Calculated properties

At the rSCAN level, Mn substituting for Si (site 3 of 3) in Sn2Ge3Si3 (P3m1) (1 in 12) (remark: doubtful: the moment doesn't fit the electron count, so bands are partly filled on this k-mesh) shows a total spin moment per cell of 3.444 μ_B and a maximum local spin moment of 3.612 μ_B.

According to DFT (r2SCAN), the V$_\text{Nb}^{×}$ defect in Li$_{2}$NbO$_{6}$Ta (R3, rhombohedral) (simulation box of 40 atoms) has a total spin moment per cell of 5 μ_B and a maximum local spin moment of 0.960 μ_B.

At the RPBE level, Se substituting for Sb in KHgSb (P63/mmc) (12.5% Se) (remark: doubtful: the moment doesn't fit the electron count, so bands are partly filled on this k-mesh) shows a total spin moment per cell of 0.540 μ_B and a maximum local spin moment of 0.114 μ_B.

At the DFT-PBE level, the V$_\text{Zr}^{×}$ defect in Ba$_{2}$O$_{6}$TiZr (Fm$\bar{3}$m, cubic) (simulation box of 40 atoms) (remark: doubtful: the moment doesn't fit the electron count, so bands are partly filled on this k-mesh) shows a total spin moment per cell of 3.333 μ_B and a maximum local spin moment of 0.327 μ_B.

At the DFT (r2SCAN) level, Ge substituting for Sb (site 1 of 2) in Y4Sb2S3 (P-6m2) (16.7% Ge) (remark: doubtful) shows a total spin moment per cell of 0.185 μ_B and a maximum local spin moment of 0.038 μ_B.

According to LDA (VWN), P substituting for S (site 3 of 4) in HfSnS4 (P3m1) (25% P) (remark: doubtful) has a total spin moment per cell of 0.000 μ_B and a maximum local spin moment of 0.000 μ_B.

At the DFT-PBE level, the Na$_\text{i}^{×}$ defect in Suzuki phase CdCl$_{8}$Na$_{6}$ (simulation box of 30 atoms) (remark: doubtful) shows a total spin moment per cell of 0.112 μ_B and a maximum local spin moment of 0.039 μ_B.

At the revPBE+D3(BJ) level, Si substituting for P (site 1 of 3) in Ga3Al3P5As (Pmm2) (1 in 10) (remark: doubtful) shows a total spin moment per cell of 0.436 μ_B and a maximum local spin moment of 0.128 μ_B.

At the DFT (LDA) level, the V$_\text{Cs}^{×}$ defect in elpasolite cesium sodium yttrium fluoride (Fm$\bar{3}$m, cubic) (simulation box of 30 atoms) shows a total spin moment per cell of 0.997 μ_B and a maximum local spin moment of 0.086 μ_B.

At the r2SCAN+rVV10 level, the Se$_\text{Cl}$ defect in FeOCl (ferric oxychloride) (P2/c, monoclinic) (1/12 substitution) shows a total spin moment per cell of 1 μ_B and a maximum local spin moment of 3.748 μ_B.

At the DFT-PBE level, the Cu$_\text{Mn}$ defect in cubic perovskite potassium manganese trifluoride (Pm$\bar{3}$m, cubic) (25% Cu-doped) (remark: not the ground state) shows a total spin moment per cell of 14 μ_B and a maximum local spin moment of 4.313 μ_B.

At the MS2 level, the Ga$_\text{Ge}$ defect in Ge$_{2}$N$_{8}$SiSn$_{3}$ (Imm2, orthorhombic) (1/4 substitution) (remark: doubtful) shows a total spin moment per cell of 0.919 μ_B.

At the DFT (r2SCAN) level, the Sn$_\text{P}$ defect in LiZnPS$_{4}$ (lithium zinc thiophosphate) (I$\bar{4}$, tetragonal) (1/5 substitution) shows a total spin moment per cell of 0.911 μ_B and a maximum local spin moment of 0.072 μ_B.

At the DFT-PBEsol level, the Zn$_\text{Al}$ defect (site 1 of 3) in ordered In$_{0.5}$Al$_{1.5}$O$_{3}$ (R3, rhombohedral) (1/12 substitution) shows a total spin moment per cell of 0.999 μ_B and a maximum local spin moment of 0.082 μ_B.

According to DFT (r2SCAN), the V$_\text{O}^{×}$ defect (site 3 of 4) in phoenicochroite (CrO$_{5}$Pb$_{2}$) (simulation box of 32 atoms) has a total spin moment per cell of 2 μ_B and a maximum local spin moment of 0.767 μ_B.

According to PBEsol+U, Cr substituting for Ge in ilmenite-type ZnGeO3 (R-3) (25% Cr) has a total spin moment per cell of 2 μ_B and a maximum local spin moment of 2.420 μ_B.

According to DFT-PBEsol, Sb substituting for Te in Mg4S3Te (P3m1) (1 in 4) (remark: doubtful: the moment doesn't fit the electron count, so bands are partly filled on this k-mesh) has a total spin moment per cell of 0.558 μ_B and a maximum local spin moment of 0.142 μ_B.

At the PBE+U level, the Cl$_\text{O}$ defect (next to 4 Ti) in Hf$_{3}$N$_{4}$O$_{6}$Ti$_{3}$ (Amm2, orthorhombic) (16.7% Cl-doped) shows a total spin moment per cell of 1 μ_B and a maximum local spin moment of 0.965 μ_B.

At the DFT-PBE level, the Ga$_\text{i}^{×}$ defect in ordered Ga$_{0.5}$Al$_{0.5}$N (P3m1, trigonal) (simulation box of 36 atoms) shows a total spin moment per cell of 1 μ_B and a maximum local spin moment of 0.183 μ_B.

At the DFT-PBE level, a neutral Ge vacancy in GeSi2O6 (C2) (36-atom cell) shows a total spin moment per cell of 4 μ_B and a maximum local spin moment of 0.662 μ_B.

According to r2SCAN+D3(BJ), the Ge$_\text{Hf}$ defect (next to 6 S) in HfSSe (P$\bar{3}$m1, trigonal) (1/8 substitution) has a total spin moment per cell of 0.001 μ_B and a maximum local spin moment of 0.000 μ_B.

According to DFT (LDA), the V$_\text{Zn}^{×}$ defect in ordered Mg$_{0.5}$Zn$_{0.5}$O (P3m1, trigonal) (simulation box of 36 atoms) has a total spin moment per cell of 2 μ_B and a maximum local spin moment of 0.223 μ_B.

According to DFT (r2SCAN), Bi substituting for Zr in Ba2ZrSnO6 (P4/mmm) (1 in 4) (remark: doubtful: the moment doesn't fit the electron count, so bands are partly filled on this k-mesh) has a total spin moment per cell of 0.779 μ_B and a maximum local spin moment of 0.163 μ_B.

At the DFT-PBE level, the As$_\text{Se}$ defect in wurtzite zinc(II) selenide (P6$_{3}$mc, hexagonal) ((0001)-oriented, in-plane biaxial strain of +2%, 1 of 18 sites doped) (remark: doubtful) shows a total spin moment per cell of 0.235 μ_B and a maximum local spin moment of 0.087 μ_B.

According to DFT-PBE, As substituting for O (site 1 of 2) in Mg2ZnO3 (Immm) (16.7% As) (remark: doubtful: the moment doesn't fit the electron count, so bands are partly filled on this k-mesh) has a total spin moment per cell of 0.786 μ_B and a maximum local spin moment of 0.253 μ_B.

According to DFT-PBEsol, a neutral Cu interstitial in Li3VO4 (Pmn21) (32-atom cell) has a total spin moment per cell of 0.998 μ_B and a maximum local spin moment of 0.337 μ_B.

According to DFT-PBE, the Ag$_\text{Ca}$ defect in CaIn$_{2}$O$_{4}$ (calcium indate) (I4$_{1}$/amd, tetragonal) (1/4 substitution) has a total spin moment per cell of 1 μ_B and a maximum local spin moment of 0.327 μ_B.

According to PBE+D3(BJ), the Al$_\text{Ge}$ defect (site 3 of 3) in ordered Si$_{1.5}$Ge$_{1.5}$N$_{4}$ (Pm, monoclinic) (16.7% Al-doped) (remark: doubtful: the moment doesn't fit the electron count, so bands are partly filled on this k-mesh) has a total spin moment per cell of 0.511 μ_B and a maximum local spin moment of 0.115 μ_B.

According to rSCAN, a neutral As vacancy (site 2 of 2) in Ga5P3As2 (Cm) (30-atom cell) (remark: doubtful) has a total spin moment per cell of 0.111 μ_B and a maximum local spin moment of 0.016 μ_B.

According to DFT-PBEsol, the Li$_\text{i}^{×}$ defect in O$_{8}$ScTa$_{2}$Y (P2, monoclinic) (simulation box of 24 atoms) (remark: doubtful) has a total spin moment per cell of 0.418 μ_B and a maximum local spin moment of 0.069 μ_B.

According to DFT-PBEsol, the H$_\text{i}^{×}$ defect in WZ aluminum arsenide (simulation box of 36 atoms) (remark: doubtful) has a total spin moment per cell of 0.228 μ_B and a maximum local spin moment of 0.012 μ_B.

According to mBJ, Re substituting for Cr in C40 CrSi2 (P6222) (1 in 9) has a total spin moment per cell of 0.949 μ_B and a maximum local spin moment of 0.344 μ_B.